Simulation summary

| Crystal | Case | Functional | Remark | Result |
|---|---|---|---|---|
| Sc-substituted wurtzite AlN (50% cation-site substitution) | (0001) film, +1% biaxial strain, one Al24Sc24N48 SQS, lowest-barrier unconstrained switching path found, 48 f.u. | r2SCAN meta-GGA | not checked against measurements | switching barrier 30.9 meV per formula unit |
| Y-substituted wurtzite AlN (16.7% cation-site substitution) | (0001) film, -3% biaxial strain, one Al40Y8N48 SQS, lowest-barrier unconstrained switching path found, 48 f.u. | HSE06 on r2SCAN+rVV10 geometries | not checked against measurements | switching barrier 59.2 meV per formula unit |
| polar orthorhombic (Pca21) ZrO2 with Gd on 12.5% of the cation sites and Ta on 12.5% of the cation sites | no applied stress, one quasirandom Zr24Gd4Ta4O64 supercell, single-domain homogeneous reversal, Pbcm-mediated, O crossing from one side of the cation planes to the other | DFT (PBEsol) | not checked against measurements | switching barrier 120.4 meV per formula unit; energy of the reversed state relative to the start, with the dopants left in place 0.2 meV per formula unit; spontaneous polarization (half the charge switched along c) 66.7 μC/cm² |
| polar orthorhombic (Pca21) ZrO2 | (111) film, -2% biaxial strain, homogeneous switching via the tetragonal phase | r2SCAN+rVV10 | not checked against measurements | switching barrier 34.4 meV per formula unit; spontaneous polarization (half the charge switched along c) 58.1 μC/cm²; spontaneous polarization (normal to the film) 34.7 μC/cm² |
| Ga-substituted wurtzite Al0.75Sc0.25N (16.7% cation-site substitution) | (0001)-oriented film at 0% epitaxial strain, biaxial, one Al28Sc12Ga8N48 special quasirandom structure, uniform switching through the hexagonal layered (h-BN-type) phase | DFT-LDA | not checked against measurements | switching barrier 295.2 meV per formula unit; energy of the reversed state relative to the start, with the dopants left in place 4.2 meV per formula unit |
| polar Pca2₁ Hf0.5Zr0.5O2 containing Mg on 3.12% of cation sites together with compensating O-site vacancies on 1.56% of O sites | (111) film, +3% biaxial strain, one Zr16Hf15MgO63 SQS, lowest-barrier unconstrained switching path found, 32 f.u. | DFT (PBEsol) | not checked against measurements | switching barrier 22.5 meV per formula unit |
| Lu-substituted wurtzite AlN (8.33% cation-site substitution) | (0001) film, +3% biaxial strain, one Al44Lu4N48 SQS, lowest-barrier unconstrained switching path found, 48 f.u. | HSE06 on r2SCAN+rVV10 geometries | not checked against measurements | switching barrier 63.4 meV per formula unit |
| C-substituted Pca2₁ Hf0.5Zr0.5O2, 3.12% of cation sites | no applied stress, one quasirandom Zr16Hf15CO64 supercell, single-domain homogeneous reversal, Pbcm-mediated, O crossing from one side of the cation planes to the other | r2SCAN meta-GGA | not checked against measurements | switching barrier 215.1 meV per formula unit; energy of the reversed state relative to the start, with the dopants left in place 0.4 meV per formula unit; spontaneous polarization (half the charge switched along c) 70.5 μC/cm² |
| Si-substituted wurtzite AlN (cation-site fraction 12.5%) with compensating cation vacancies (cation-site fraction 4.17%) | zero stress, single Al40Si6N48 SQS, lowest-energy unconstrained switching path found, 48 f.u. reversed | r2SCAN meta-GGA | not checked against measurements | switching barrier 79.4 meV per formula unit |
| wurtzite AlN with In on 16.7% of the cation sites | (0001) film at -1% biaxial strain, one quasi-random Al40In8N48 cell, uniform polarization reversal through the layered hexagonal structure | r2SCAN+rVV10 | not checked against measurements | switching barrier 585.4 meV per formula unit; energy of the reversed state relative to the start, with the dopants left in place 0.4 meV per formula unit; spontaneous polarization (half the charge switched along c) 135.1 μC/cm² |
| GaN (wurtzite), Zn content 16.7% and Ti content 16.7% of cation sites | zero stress, single Ga32Zn8Ti8N48 SQS, homogeneous polarization switching via the nonpolar h-BN-like phase | DFT (PBEsol) | not checked against measurements | switching barrier 286.9 meV per formula unit; energy of the reversed state relative to the start, with the dopants left in place -0.6 meV per formula unit; spontaneous polarization (half the charge switched along c) 130.0 μC/cm² |
| Si-doped polar orthorhombic (Pca2_1) Hf0.5Zr0.5O2 with Si on 3.12% of the cation sites and uncompensated vacancies on 1.56% of the O sites | stress-free, single Zr16Hf15SiO63 special quasirandom structure, collective polarization reversal through the nonpolar tetragonal intermediate | DFT (PBEsol) | not checked against measurements | switching barrier 39.9 meV per formula unit; energy of the reversed state relative to the start, with the dopants left in place 14.0 meV per formula unit; spontaneous polarization (half the charge switched along c) 50.2 μC/cm² |
| Sc-substituted wurtzite GaN (12.5% cation-site substitution) | zero stress, single Ga42Sc6N48 SQS, lowest-energy unconstrained switching path found, 48 f.u. reversed | HSE06 on r2SCAN+rVV10 geometries | not checked against measurements | switching barrier 96.9 meV per formula unit |
| polar orthorhombic (Pca21) ZrO2 with La on 3.12% of the cation sites and Nb on 3.12% of the cation sites | stress-free, one quasi-random Zr30LaNbO64 cell, uniform polarization reversal with the polar and spacer layers swapping roles | r2SCAN meta-GGA | not checked against measurements; another path to the same state is lower | switching barrier 65.7 meV per formula unit |
| polar Pca2₁ ZrO2 containing Al on 6.25% of cation sites together with compensating O-site vacancies on 1.56% of O sites | (001) film, +1% biaxial strain, one Zr30Al2O63 SQS, lowest-barrier unconstrained switching path found, 32 f.u. | r2SCAN+rVV10 | not checked against measurements; the path passes a structure below both polar states | switching barrier 16.7 meV per formula unit |
| wurtzite GaN with B on 4.17% of the cation sites | (0001) film at +1% biaxial strain, one quasi-random Ga46B2N48 cell, lowest unconstrained path found for polarization reversal in 48 formula units | r2SCAN meta-GGA | not checked against measurements | switching barrier 104.8 meV per formula unit |
| polar Pca2₁ Hf0.5Zr0.5O2 containing Sb on 12.5% of cation sites together with compensating O-site vacancies on 3.12% of O sites | no applied stress, one quasirandom Hf14Zr14Sb4O62 supercell, single-domain homogeneous reversal, Pbcm-mediated, O crossing from one side of the cation planes to the other | DFT-LDA | not checked against measurements | switching barrier 158.7 meV per formula unit; energy of the reversed state relative to the start, with the dopants left in place 28.6 meV per formula unit; spontaneous polarization (half the charge switched along c) 74.2 μC/cm² |
| wurtzite Al0.67Sc0.33N with B on 16.7% of the cation sites | (0001) film at -2% biaxial strain, one quasi-random Al24Sc16B8N48 cell, lowest unconstrained path found for polarization reversal in 48 formula units | r2SCAN+rVV10 | not checked against measurements | switching barrier 55.8 meV per formula unit |
| polar o-HfO2 (Pca2_1) with a cation sublattice that is 12.5% V and 3.12% vacant, the vacancies compensating the V | no applied stress, one quasirandom Hf27V4O64 supercell, single-domain homogeneous reversal, Pbcm-mediated, O crossing from one side of the cation planes to the other | DFT-LDA | not checked against measurements | switching barrier 133.2 meV per formula unit; energy of the reversed state relative to the start, with the dopants left in place 6.2 meV per formula unit; spontaneous polarization (half the charge switched along c) 79.8 μC/cm² |
| polar Pca2₁ ZrO2 containing Mg on 3.12% of cation sites together with compensating O-site vacancies on 1.56% of O sites | (111) epitaxial film, biaxial strain of +2%, alloy modelled by one Zr31MgO63 SQS, spatially uniform switching by oxygen transit through the metal planes, via Pbcm | DFT-LDA | not checked against measurements | switching barrier 142.6 meV per formula unit; energy of the reversed state relative to the start, with the dopants left in place -0.8 meV per formula unit; spontaneous polarization (half the charge switched along c) 69.2 μC/cm² |
| La-substituted wurtzite Ga0.75Sc0.25N (4.17% cation-site substitution) | zero stress, single Ga34Sc12La2N48 SQS, homogeneous polarization switching via the nonpolar h-BN-like phase | DFT (PBEsol) | not checked against measurements | switching barrier 241.6 meV per formula unit; energy of the reversed state relative to the start, with the dopants left in place 6.0 meV per formula unit; spontaneous polarization (half the charge switched along c) 117.2 μC/cm² |
| AlN (wurtzite), Ca content 8.33% and Si content 8.33% of cation sites | (0001) film, -1% biaxial strain, one Al40Ca4Si4N48 SQS, lowest-barrier unconstrained switching path found, 48 f.u. | DFT-LDA | not checked against measurements | switching barrier 82.6 meV per formula unit |
| polar orthorhombic (Pca21) ZrO2 with Y on 6.25% of the cation sites and compensating vacancies on 1.56% of the O sites, with the dopants filling adjacent cation planes in turn, normal to the polar phase's b axis | stress-free Zr30Y2O63 supercell, uniform ferroelectric switching through the tetragonal phase | HSE06 on r2SCAN+rVV10 geometries | not checked against measurements | switching barrier 24.8 meV per formula unit |
| Ga-substituted wurtzite Al0.67Sc0.33N (16.7% cation-site substitution) | (0001) film, -1% biaxial strain, one Al24Sc16Ga8N48 SQS, lowest-barrier unconstrained switching path found, 48 f.u. | HSE06 on r2SCAN+rVV10 geometries | not checked against measurements | switching barrier 67.4 meV per formula unit |
| wurtzite Zn0.67Mg0.33O with Ge on 2.08% of the cation sites and compensating vacancies on 2.08% of the cation sites | stress-free, one quasi-random Zn30Mg16GeO48 cell, uniform polarization reversal through the layered hexagonal structure | DFT-LDA | not checked against measurements | switching barrier 40.3 meV per formula unit; energy of the reversed state relative to the start, with the dopants left in place 4.5 meV per formula unit; spontaneous polarization (half the charge switched along c) 82.8 μC/cm² |
| polar Pca2₁ ZrO2 containing Sr on 3.12% of cation sites together with compensating O-site vacancies on 1.56% of O sites | (111) film with ε_xx = ε_yy = -2% in the film plane, one Zr31SrO63 SQS supercell, homogeneous reversal, former spacer layers carrying the polarization afterwards and former polar layers acting as spacers | HSE06 on r2SCAN+rVV10 geometries | not checked against measurements | switching barrier 32.8 meV per formula unit |
| polar Pca2₁ Hf0.5Zr0.5O2 containing Mn on 3.12% of cation sites together with compensating O-site vacancies on 1.56% of O sites | zero stress, single Zr16Hf15MnO63 SQS, lowest-energy unconstrained switching path found, 32 f.u. reversed | r2SCAN+rVV10 | not checked against measurements | switching barrier 47.0 meV per formula unit |
| Ce-substituted Pca2₁ HfO2, 6.25% of cation sites | (111) film, -1% biaxial strain, one Hf30Ce2O64 SQS, lowest-barrier unconstrained switching path found, 32 f.u. | r2SCAN meta-GGA | not checked against measurements | switching barrier 44.4 meV per formula unit |
| polar orthorhombic (Pca21) HfO2 with Be on 3.12% of the cation sites and compensating vacancies on 1.56% of the O sites | stress-free, one quasi-random Hf31BeO63 cell, uniform polarization reversal with the polar and spacer layers swapping roles | r2SCAN meta-GGA | not checked against measurements; another path to the same state is lower | switching barrier 59.2 meV per formula unit |
| polar orthorhombic (Pca21) Hf0.5Zr0.5O2 with Lu on 6.25% of the cation sites and Ta on 6.25% of the cation sites | stress-free, one quasi-random Hf14Zr14Lu2Ta2O64 cell, uniform polarization reversal with oxygen crossing the cation planes, through Pbcm | DFT (PBEsol) | not checked against measurements | switching barrier 149.6 meV per formula unit; energy of the reversed state relative to the start, with the dopants left in place 0.1 meV per formula unit; spontaneous polarization (half the charge switched along c) 66.9 μC/cm² |
| Ga-substituted wurtzite Al0.83Sc0.17N (16.7% cation-site substitution) | zero stress, single Al32Sc8Ga8N48 SQS, homogeneous polarization switching via the nonpolar h-BN-like phase | DFT-LDA | not checked against measurements | switching barrier 165.5 meV per formula unit; energy of the reversed state relative to the start, with the dopants left in place 2.0 meV per formula unit |
| polar Pca2₁ Hf0.5Zr0.5O2 containing Y on 6.25% of cation sites together with compensating O-site vacancies on 1.56% of O sites | (001) epitaxial film, biaxial strain of 0%, alloy modelled by one Hf15Zr15Y2O63 SQS, spatially uniform switching by oxygen transit through the metal planes, via Pbcm | DFT-LDA | not checked against measurements | switching barrier 149.6 meV per formula unit; energy of the reversed state relative to the start, with the dopants left in place 3.0 meV per formula unit; spontaneous polarization (half the charge switched along c) 66.6 μC/cm² |